Simulation summary

According to r²SCAN+rVV10, the removal of one surface atom as GaCl3(g) on amorphous InGaZnO₄ with 7.7 HCl nm⁻² adsorbed on the clean surface (1.16 nm² slab cell) (remark: not checked against measurements; a rebuilt layer, which a real surface needn't reach; an upper bound; one patch of a glass that a learned potential made) has a removal energy (at the easiest site found, with any ligands taken from the surface) of 4.37 eV.

At the RPBE//r²SCAN+rVV10 level, the removal of one surface atom as H2O(g) on (001) surface of hydroxylated monoclinic HfO₂, 7.6 bridging OH groups per nm², following adsorption of 0.9 HF per nm² (1.05 nm² slab cell) (remark: not checked against measurements; an upper bound) shows a removal energy (at the easiest site found, with any ligands taken from the surface) of 0.63 eV.

At the RPBE//r²SCAN+rVV10 level, the removal of one surface atom as SiF4(g) on rearranged form of amorphous Si3N4 with F and NH, after replacing 0.9 N per nm² by 3 F each (1.16 nm² cell) (remark: not checked against measurements; an upper bound; one patch of a glass that a learned potential made) shows a removal energy (at the easiest site found, with any ligands taken from the surface) of 3.91 eV.

According to RPBE//r²SCAN+rVV10, the removal of one surface atom as RhO2(g) on initially bare Rh(100), after adsorbing 27.9 O per nm² (1.15 nm² cell) (remark: not checked against measurements; a rebuilt layer, which a real surface needn't reach; an upper bound) has a removal energy (at the easiest site found, with any ligands taken from the surface) of 3.81 eV.

At the RPBE//r²SCAN+rVV10 level, the removal of one surface atom as AlBr3(g) on OH-terminated a-Al₂O₃ (rearranged) after substitution of Br for 3.6 OH per nm² (1.11 nm² slab cell) (remark: not checked against measurements; a rebuilt layer, which a real surface needn't reach; an upper bound; one patch of a glass that a learned potential made) shows a removal energy (at the easiest site found, with any ligands taken from the surface) of 4.57 eV.

According to r²SCAN+rVV10, the removal of one surface atom as MgCl2(g) on hydroxylated MgO(111), with 13.1 bridging OH per nm², after replacing 9.8 OH per nm² by Cl (0.92 nm² cell) (remark: not checked against measurements; a rebuilt layer, which a real surface needn't reach; an upper bound; this coverage is unstable against its neighbours, or a lower structure was missed) has a removal energy (at the easiest site found, with any ligands taken from the surface) of 2.34 eV.

At the r²SCAN+rVV10 level, the removal of one surface atom as CuBr(g) on Br-adsorbed Cu(110) (θ = 11.2 Br/nm², initially adsorbate-free surface) (0.72 nm² slab cell) (remark: not checked against measurements; a rebuilt layer, which a real surface needn't reach; an upper bound) shows a removal energy (at the easiest site found, with any ligands taken from the surface) of 3.19 eV.

According to rev-vdW-DF2//r²SCAN+rVV10, the removal of one surface atom as SiF(g) on Si(100)-(2×1):H (one H on each dimer atom) with 5.1 H per nm² replaced by F (1.18 nm² slab cell) (remark: not checked against measurements; an upper bound) has a removal energy (at the easiest site found, with any ligands taken from the surface) of 5.57 eV.

At the r²SCAN+rVV10 level, the removal of one surface atom as NH3(g) on HBr-covered AlN(101̄0) (4.3 HBr/nm², initially bare) (0.93 nm² slab cell) (remark: not checked against measurements; an upper bound) shows a removal energy (at the easiest site found, with any ligands taken from the surface) of 6.14 eV.

According to rev-vdW-DF2//r²SCAN+rVV10, the removal of one surface atom as AlCl(g) on Cl-adsorbed Al(100) (θ = 12.6 Cl/nm², initially adsorbate-free surface) (1.27 nm² slab cell) (remark: not checked against measurements; a rebuilt layer, which a real surface needn't reach; an upper bound) has a removal energy (at the easiest site found, with any ligands taken from the surface) of 1.60 eV.

At the RPBE//r²SCAN+rVV10 level, the removal of one surface atom as RuCl(g) on originally bare RuO₂(110) in which 0.9 O per nm² were replaced by 2 Cl apiece (1.18 nm² slab cell) (remark: not checked against measurements; an upper bound; its electronic state is in doubt; r2SCAN+rVV10's magnetism here may be an artefact) shows a removal energy (at the easiest site found, with any ligands taken from the surface) of 5.49 eV.

At the rev-vdW-DF2//r²SCAN+rVV10 level, the removal of one surface atom as Ir(g) on H-adsorbed Ir(100) (θ = 20.4 H/nm², initially adsorbate-free surface) (1.18 nm² slab cell) (remark: not checked against measurements; an upper bound) shows a removal energy (at the easiest site found, with any ligands taken from the surface) of 8.85 eV.

According to rev-vdW-DF2//r²SCAN+rVV10, the removal of one surface atom as InH(g) on initially clean InP(110) after adsorption of 4.1 H atoms per nm² (1.47 nm² slab cell) (remark: not checked against measurements; an upper bound) has a removal energy (at the easiest site found, with any ligands taken from the surface) of 3.43 eV.

At the RPBE//r²SCAN+rVV10 level, the removal of one surface atom as H2O(g) on rearranged form of bare β-Ga2O3(010), after adsorbing 14.6 H per nm² (1.37 nm² cell) (remark: not checked against measurements; a rebuilt layer, which a real surface needn't reach; an upper bound) shows a removal energy (at the easiest site found, with any ligands taken from the surface) of 0.16 eV.

According to RPBE//r²SCAN+rVV10, the removal of one surface atom as GeH4(g) on H-covered Ge(100) at 12.5 H atoms/nm², starting from the clean p(2×2) buckled-dimer surface (1.28 nm² slab cell) (remark: not checked against measurements; a rebuilt layer, which a real surface needn't reach; an upper bound) has a removal energy (at the easiest site found, with any ligands taken from the surface) of 0.38 eV.

At the HSE06//r²SCAN+rVV10 level, the removal of one surface atom as H2O(g) on α-quartz SiO2(0001) with 9.7 geminal silanols per nm², after adsorbing 5.6 HF per nm² (1.44 nm² cell) (remark: not checked against measurements; an upper bound) shows a removal energy (at the easiest site found, with any ligands taken from the surface) of 0.49 eV.

According to RPBE//r²SCAN+rVV10, the removal of one surface atom as H2O(g) on initially bare bixbyite In2O3(111), after adsorbing 2.3 H per nm² (1.78 nm² cell) (remark: not checked against measurements; an upper bound; electrons probably enter the slab's conduction band, so it's sensitive to the cell and method) has a removal energy (at the easiest site found, with any ligands taken from the surface) of 0.60 eV.

At the HSE06//r²SCAN+rVV10 level, the removal of one surface atom as ZnF2(g) on rearranged surface-fluorinated wz-ZnO(101̄0) slab bearing F, with HF adsorbed at an areal density of 0.7 nm⁻² (1.34 nm² slab cell) (remark: not checked against measurements; a rebuilt layer, which a real surface needn't reach; an upper bound) shows a removal energy (at the easiest site found, with any ligands taken from the surface) of 2.84 eV.

At the r²SCAN+rVV10 level, the removal of one surface atom as H2S(g) on monolayer MoS2, after adsorbing 8.6 H per nm² (1.40 nm² cell) (remark: not checked against measurements; a rebuilt layer, which a real surface needn't reach; an upper bound) shows a removal energy (at the easiest site found, with any ligands taken from the surface) of -0.40 eV.

According to RPBE//r²SCAN+rVV10, the removal of one surface atom as SiH4(g) on 4H-SiC(0001), with one H on each top Si atom, after adsorbing 12.2 H per nm² (0.98 nm² slab cell) (remark: not checked against measurements; a rebuilt layer, which a real surface needn't reach; an upper bound; on the hexagonally stacked one of this polytype's two terraces) has a removal energy (at the easiest site found, with any ligands taken from the surface) of 1.66 eV.

According to RPBE//r²SCAN+rVV10, the removal of one surface atom as CH2(g) on bare 2×1-reconstructed diamond(100), dimers symmetric, following hydrogen adsorption to 2.0 × 10¹⁴ cm⁻² (1.01 nm² slab cell) (remark: not checked against measurements; an upper bound; its electronic state is in doubt; r2SCAN+rVV10's magnetism here may be an artefact) has a removal energy (at the easiest site found, with any ligands taken from the surface) of 9.85 eV.

According to r²SCAN+rVV10, the removal of one surface atom as TiCl4(g) on hydroxylated anatase TiO₂ (001) (4.7 terminal OH nm⁻²) loaded with 6.2 HCl nm⁻² (1.28 nm² slab cell) (remark: not checked against measurements; an upper bound) has a removal energy (at the easiest site found, with any ligands taken from the surface) of 2.84 eV.

At the RPBE//r²SCAN+rVV10 level, the removal of one surface atom as Ru(g) on O-adsorbed Ru(0001) (θ = 5.3 O/nm², initially adsorbate-free surface) (0.76 nm² slab cell) (remark: not checked against measurements; an upper bound) shows a removal energy (at the easiest site found, with any ligands taken from the surface) of 6.98 eV.

At the rev-vdW-DF2//r²SCAN+rVV10 level, the removal of one surface atom as Ni(g) on initially bare Ni(100), after adsorbing 8.3 S per nm² (0.96 nm² cell) (remark: not checked against measurements; an upper bound; its electronic state is in doubt) shows a removal energy (at the easiest site found, with any ligands taken from the surface) of 6.13 eV.